Compound; Symmetry; Method; Remark; Result; experiment
Y6Al3O2; I4/mmm, #139; PBEsol; -; E_f -1.25 eV/atom; -
ZnSiCl6; R-3, #148; HSE06; -; mean atomic volume 20.9 Å^3/atom; -
W2Mo2Se3Te5; P3m1, #156; MACE-MPA-0 (machine-learned potential); doubtful: it includes the strain energy of another functional's geometry; E_f -0.33 eV/atom; -
AgAlSe2; Cm, #8; r2SCAN; -; "theoretical density 4.850 g cm⁻³; average nearest-neighbor distance ⟨dNN⟩ 2.414 Å"; AgAlSe2 (chalcopyrite, I-42d): density 5.07 g/cm³ (X-ray)